DFT results

We ran r²SCAN on V6IrGa in Pm-3 and found that its formation enthalpy is -0.41 eV per atom.
We ran GGA-PBEsol on Pb6IrO12 in R-3 and found that its formation enthalpy is -0.96 eV per atom.
We ran r²SCAN on MgPt5Ge in P4/mmm and found that its formation enthalpy is -0.55 eV per atom.
When Sc7WMo12O48 in P1 is calculated with r²SCAN, the formation enthalpy is -2.58 eV per atom.
We ran r2SCAN+rVV10 on K2GeTe4 in P21/c and found that its formation enthalpy is -0.66 eV per atom.
When Cr3Ni7 in C2/m is calculated with r²SCAN, the formation enthalpy is 0.03 eV per atom.
We ran r2SCAN0 on Mg7In8MoF40 in P-1 and found that its formation enthalpy is -3.20 eV per atom.
We ran r²SCAN on K2Na2NbW3O12 in Pmm2 and found that its formation enthalpy is -2.42 eV per atom.